Relaxed structures from a DFT study of S on Ge's site next to interstitial H in Ge (Fd-3m); at the measured lattice

They can include metastable forms, forms that only their symmetry keeps from distorting, and reference structures, such as a clean host or a free molecule. Many lattices were held, and may come from another functional. Learned potentials proposed many of the starting structures, and made any amorphous part.

A supercell with the defect (63 Ge, 1 H and 1 S atoms, charge +1), relaxed in r2SCAN:
65
Lattice="-11.3141 0.0001 0 -0.0001 11.3155 0 0 0 -11.3156" pbc="T T T"
Ge -4.94 0.678 -10.653
Ge -10.636 6.375 -10.653
Ge -10.526 0.788 -10.593
Ge -7.768 3.547 -10.599
Ge -2.118 3.542 -10.599
Ge -4.983 6.332 -10.642
Ge -7.772 9.197 -10.599
S -1.574 9.741 -10.034
Ge -6.346 2.101 -9.198
Ge -0.689 2.147 -9.19
Ge -9.214 4.969 -9.198
Ge -3.556 4.952 -9.22
Ge -6.362 7.759 -9.22
Ge -9.167 10.627 -9.19
Ge -0.61 7.772 -9.081
Ge -3.543 10.706 -9.081
Ge -7.766 0.714 -7.766
Ge -10.6 3.549 -7.766
Ge -4.946 3.53 -7.789
Ge -7.784 6.369 -7.789
Ge -2.17 6.369 -7.784
Ge -4.946 9.146 -7.784
Ge -2.088 0.774 -7.72
Ge -10.541 9.227 -7.72
Ge -9.195 2.12 -6.354
Ge -6.386 4.929 -6.396
Ge -0.703 4.967 -6.369
Ge -6.348 10.613 -6.369
Ge -3.537 2.153 -6.344
Ge -9.161 7.778 -6.344
Ge -3.547 7.768 -6.336
Ge -0.704 10.612 -6.345
Ge -4.938 0.706 -4.953
Ge -4.983 6.332 -4.971
Ge -10.609 6.377 -4.953
Ge -10.61 0.704 -4.933
Ge -7.784 3.531 -4.95
Ge -2.119 3.527 -4.939
Ge -7.787 9.197 -4.939
Ge -2.124 9.192 -4.943
Ge -6.373 2.102 -3.551
Ge -9.213 4.942 -3.551
Ge -3.566 4.91 -3.574
Ge -6.405 7.749 -3.574
Ge -0.707 2.1 -3.509
Ge -0.733 7.758 -3.535
Ge -9.215 10.609 -3.509
Ge -3.557 10.583 -3.535
Ge -2.16 6.302 -2.187
Ge -5.013 9.155 -2.187
Ge -7.778 0.704 -2.118
Ge -2.171 0.68 -2.094
Ge -10.61 3.536 -2.118
Ge -4.971 3.514 -2.132
Ge -7.801 6.344 -2.132
Ge -10.634 9.144 -2.094
Ge -3.663 7.652 -0.877
Ge -3.538 2.142 -0.7
Ge -9.15 2.164 -0.721
Ge -6.384 4.93 -0.723
Ge -0.738 4.947 -0.734
Ge -9.173 7.777 -0.7
Ge -6.367 10.577 -0.734
Ge -0.613 10.703 -0.69
H -2.751 8.563 -0.069

A supercell with the defect (63 Ge, 1 H and 1 S atoms, charge +1), relaxed in HSE06:
65
Lattice="-11.3141 0.0001 0 -0.0001 11.3155 0 0 0 -11.3156" pbc="T T T"
Ge -4.94 0.681 -10.651
Ge -10.634 6.375 -10.652
Ge -10.533 0.781 -10.595
Ge -7.77 3.544 -10.601
Ge -2.12 3.54 -10.601
Ge -4.982 6.333 -10.636
Ge -7.775 9.196 -10.601
S -1.573 9.743 -10.033
Ge -6.348 2.103 -9.197
Ge -0.693 2.142 -9.193
Ge -9.212 4.967 -9.197
Ge -3.554 4.951 -9.218
Ge -6.364 7.761 -9.217
Ge -9.173 10.622 -9.193
Ge -0.613 7.775 -9.081
Ge -3.54 10.702 -9.081
Ge -7.77 0.711 -7.771
Ge -10.603 3.545 -7.771
Ge -4.948 3.532 -7.786
Ge -7.783 6.367 -7.786
Ge -2.171 6.368 -7.781
Ge -4.947 9.145 -7.781
Ge -2.089 0.772 -7.719
Ge -10.542 9.226 -7.719
Ge -9.193 2.122 -6.359
Ge -6.381 4.934 -6.39
Ge -0.702 4.964 -6.371
Ge -6.35 10.614 -6.371
Ge -3.54 2.152 -6.345
Ge -9.163 7.776 -6.345
Ge -3.544 7.771 -6.335
Ge -0.703 10.613 -6.346
Ge -4.942 0.707 -4.951
Ge -4.979 6.336 -4.966
Ge -10.608 6.373 -4.951
Ge -10.608 0.707 -4.936
Ge -7.783 3.532 -4.949
Ge -2.119 3.527 -4.943
Ge -7.787 9.196 -4.943
Ge -2.122 9.193 -4.944
Ge -3.563 4.91 -3.573
Ge -6.405 7.752 -3.573
Ge -6.372 2.107 -3.547
Ge -0.705 2.104 -3.512
Ge -9.207 4.943 -3.547
Ge -0.731 7.759 -3.538
Ge -9.211 10.611 -3.512
Ge -3.556 10.585 -3.538
Ge -2.158 6.301 -2.186
Ge -5.014 9.158 -2.186
Ge -7.778 0.705 -2.117
Ge -2.171 0.683 -2.099
Ge -10.609 3.536 -2.117
Ge -4.969 3.518 -2.129
Ge -7.796 6.346 -2.129
Ge -10.631 9.144 -2.099
Ge -3.664 7.651 -0.876
Ge -3.538 2.141 -0.702
Ge -9.154 2.161 -0.719
Ge -6.382 4.933 -0.718
Ge -0.737 4.948 -0.732
Ge -9.174 7.778 -0.702
Ge -6.367 10.579 -0.732
Ge -0.617 10.698 -0.694
H -2.753 8.561 -0.07

A supercell with the defect (63 Ge, 1 H and 1 S atoms, charge +1), relaxed in PBEsol:
65
Lattice="-11.3141 0.0001 0 -0.0001 11.3155 0 0 0 -11.3156" pbc="T T T"
Ge -4.952 0.678 -10.657
Ge -10.636 6.363 -10.657
Ge -10.533 0.781 -10.606
Ge -7.766 3.549 -10.601
Ge -2.119 3.541 -10.597
Ge -4.968 6.347 -10.635
Ge -7.774 9.197 -10.597
S -1.545 9.77 -9.999
Ge -6.353 2.099 -9.197
Ge -0.692 2.137 -9.196
Ge -9.215 4.962 -9.197
Ge -3.556 4.95 -9.214
Ge -6.365 7.759 -9.214
Ge -9.177 10.624 -9.196
Ge -0.615 7.756 -9.086
Ge -3.56 10.7 -9.086
Ge -7.775 0.71 -7.77
Ge -10.604 3.539 -7.77
Ge -4.951 3.528 -7.788
Ge -7.786 6.364 -7.788
Ge -2.172 6.362 -7.775
Ge -4.953 9.143 -7.775
Ge -2.095 0.766 -7.73
Ge -10.548 9.221 -7.73
Ge -9.193 2.121 -6.355
Ge -6.385 4.93 -6.395
Ge -0.7 4.96 -6.368
Ge -6.355 10.616 -6.368
Ge -0.708 10.607 -6.357
Ge -3.54 2.152 -6.349
Ge -9.163 7.775 -6.349
Ge -3.545 7.77 -6.33
Ge -4.943 0.709 -4.953
Ge -4.984 6.332 -4.968
Ge -10.605 6.372 -4.953
Ge -10.614 0.7 -4.944
Ge -7.782 3.532 -4.947
Ge -2.121 3.525 -4.939
Ge -7.789 9.194 -4.939
Ge -2.121 9.194 -4.942
Ge -3.567 4.912 -3.571
Ge -6.403 7.748 -3.571
Ge -6.37 2.108 -3.546
Ge -0.706 2.096 -3.514
Ge -9.207 4.945 -3.546
Ge -0.729 7.755 -3.54
Ge -9.218 10.61 -3.514
Ge -3.56 10.586 -3.54
Ge -2.159 6.305 -2.185
Ge -5.01 9.156 -2.184
Ge -7.782 0.705 -2.123
Ge -2.177 0.682 -2.098
Ge -10.609 3.533 -2.123
Ge -4.968 3.518 -2.124
Ge -7.797 6.347 -2.124
Ge -10.632 9.138 -2.098
Ge -3.636 7.679 -0.861
Ge -3.538 2.141 -0.697
Ge -9.149 2.166 -0.724
Ge -6.372 4.943 -0.715
Ge -0.739 4.941 -0.74
Ge -9.173 7.777 -0.697
Ge -6.374 10.577 -0.74
Ge -0.625 10.69 -0.7
H -2.704 8.61 -0.055

A supercell with the defect (63 Ge, 1 H and 1 S atoms, charge +1), relaxed in RPBE:
65
Lattice="-11.3141 0.0001 0 -0.0001 11.3155 0 0 0 -11.3156" pbc="T T T"
Ge -4.95 0.676 -10.661
Ge -10.639 6.365 -10.661
Ge -10.531 0.784 -10.611
Ge -2.117 3.54 -10.596
Ge -7.761 3.553 -10.596
Ge -4.965 6.35 -10.635
Ge -7.775 9.198 -10.596
S -1.541 9.775 -9.999
Ge -6.35 2.095 -9.198
Ge -0.692 2.133 -9.196
Ge -3.558 4.949 -9.215
Ge -9.219 4.965 -9.198
Ge -6.366 7.758 -9.215
Ge -9.181 10.623 -9.196
Ge -0.619 7.754 -9.088
Ge -3.561 10.696 -9.088
Ge -7.776 0.709 -7.772
Ge -10.605 3.538 -7.772
Ge -4.951 3.527 -7.789
Ge -7.788 6.364 -7.789
Ge -2.176 6.363 -7.777
Ge -4.952 9.139 -7.777
Ge -2.099 0.769 -7.726
Ge -10.545 9.216 -7.726
Ge -9.194 2.121 -6.355
Ge -6.386 4.928 -6.396
Ge -0.702 4.961 -6.372
Ge -6.353 10.614 -6.372
Ge -0.708 10.608 -6.358
Ge -3.539 2.157 -6.343
Ge -9.158 7.776 -6.343
Ge -3.545 7.77 -6.327
Ge -4.943 0.708 -4.956
Ge -4.985 6.33 -4.969
Ge -10.606 6.372 -4.956
Ge -10.614 0.701 -4.944
Ge -7.783 3.532 -4.947
Ge -2.116 3.53 -4.936
Ge -7.785 9.199 -4.936
Ge -2.12 9.196 -4.943
Ge -3.569 4.912 -3.569
Ge -6.403 7.746 -3.569
Ge -6.371 2.105 -3.547
Ge -0.707 2.095 -3.512
Ge -9.209 4.944 -3.547
Ge -0.73 7.754 -3.541
Ge -9.22 10.609 -3.512
Ge -3.561 10.585 -3.541
Ge -2.159 6.307 -2.183
Ge -5.007 9.156 -2.183
Ge -7.782 0.704 -2.122
Ge -2.18 0.682 -2.1
Ge -10.61 3.532 -2.122
Ge -4.97 3.517 -2.125
Ge -7.798 6.345 -2.125
Ge -10.633 9.135 -2.1
Ge -3.629 7.686 -0.853
Ge -3.538 2.142 -0.696
Ge -9.143 2.171 -0.723
Ge -6.37 4.945 -0.715
Ge -0.741 4.941 -0.74
Ge -9.172 7.777 -0.696
Ge -6.374 10.575 -0.74
Ge -0.625 10.69 -0.706
H -2.705 8.609 -0.053
